| compound | space group | system | theory | remark | result |
|---|---|---|---|---|---|
| monoclinic HfO₂ | - | Hᵢ-In_Hf associate, charge 0, C1 symmetry, local vibrational mode: the 2nd highest of 2, a bend or wag of H across its bond to O | r²SCAN | - | Δω_harm (¹⁶O → ¹⁸O at an O site 0.97 Å from the defect H) -3.0 cm^-1 |
| diamond cubic Si | Fd-3m | interstitial H next to interstitial N, charge 0, C1 symmetry, local vibrational mode: the 4th highest of 4 | r²SCAN | the structure may be metastable in r2SCAN | harmonic wavenumber shift Δν for ¹⁵N-for-¹⁴N substitution at the defect's nitrogen atom -5.7 cm^-1 |
| h-BN | P63/mmc | B on N's site next to interstitial H, at the measured lattice, charge +1, Cs symmetry, local vibrational mode: the highest of 2, mainly a stretch of B-H | r²SCAN | - | H→D isotope shift of the defect's harmonic vibrational frequency -535.3 cm^-1; H/D wavenumber ratio in the harmonic approximation on deuteration of the defect 1.338; harmonic vibrational frequency shift on substituting ¹⁰B for the defect's ¹¹B 7.7 cm^-1 |
| wurtzite GaN | P63mc | P on Ga's site, charge +2, C3v symmetry, local vibrational mode: the 2nd highest of 5, mainly a stretch of N-P, degenerate | r²SCAN | - | harmonic ¹⁴N → ¹⁵N isotope shift for an N atom 1.70 Å from the defect P atom -15.2 cm^-1 |
| wurtzite AlN | P6₃mc, No. 186 | Hᵢ-V_N associate, charge 0, Cs symmetry, local vibrational mode: the highest of 3, an asymmetric Al-H-Al stretch | r²SCAN | rough, as the stretch pulls hard on its neighbours | H→D isotope shift of the defect's harmonic vibrational frequency -634.2 cm^-1; H/D wavenumber ratio in the harmonic approximation on deuteration of the defect 1.403 |
| 2H-MoS₂ | P6₃/mmc, No. 194 | Hᵢ-Cl_S associate, 2H polytype, at the measured lattice, charge 0, Cs symmetry, local vibrational mode: the 2nd highest of 5, a bend or wag of H across its bonds to Mo and Cl | r²SCAN | - | H→D isotope shift of the defect's harmonic vibrational frequency -198.5 cm^-1; H/D wavenumber ratio in the harmonic approximation on deuteration of the defect 1.368 |
| α-Al₂O₃ | R3̄c, No. 167 | C_O-C_Al associate, charge -1, C1 symmetry, local vibrational mode: the 3rd highest of 3 | r²SCAN | its lab check passed, but had no case like this; may lie within the host's longitudinal optical band | harmonic vibrational frequency shift on substituting ¹³C for both ¹²C atoms of the defect -9.2 cm^-1 |
| monoclinic indium gallium zinc oxide (InGaZnO₄) | P2/m, No. 10 | Hᵢ-V_In associate, Ga and Zn ordered in rows, charge -2, Cs symmetry, local vibrational mode: the 2nd highest of 3, a bend or wag of H across its bond to O | r²SCAN | - | Δω_harm (¹⁶O → ¹⁸O at an O site 0.98 Å from the defect H) -4.0 cm^-1 |
| beta-N₄Si₃ | - | point defect Oᵢ, charge +1, C1 symmetry, local vibrational mode: the only one, mainly a stretch of N-O | r²SCAN | - | harmonic wavenumber shift Δν on substituting ¹⁸O for ¹⁶O at the defect's oxygen site -40.2 cm^-1; harmonic ¹⁴N → ¹⁵N isotope shift for an N atom 1.32 Å from the defect O atom -17.1 cm^-1 |
| wurtzite BeO | P6₃mc, No. 186 | Hᵢ-B_Be associate, charge -2, C1 symmetry, local vibrational mode: the 3rd highest of 3, a bend or wag of H across its bond to B | r²SCAN | - | harmonic vibrational frequency shift on substituting ¹⁰B for the defect's ¹¹B 2.3 cm^-1 |
| α-quartz O₂Si | P3₂21, No. 154 | B_Si-As_Si associate, charge 0, C1 symmetry, local vibrational mode: the 3rd highest of 3, in a phonon gap | r²SCAN | its lab check passed, but had no case like this; the structure may be metastable in r2SCAN | harmonic vibrational frequency shift on substituting ¹⁰B for the defect's ¹¹B 13.7 cm^-1 |
| α-OSn | - | Hᵢ-Y_Sn associate, charge 0, C4v symmetry, local vibrational mode: the highest of 2, mainly a stretch of Y-H | r²SCAN | - | H→D isotope shift of the defect's harmonic vibrational frequency -393.7 cm^-1; H/D wavenumber ratio in the harmonic approximation on deuteration of the defect 1.405 |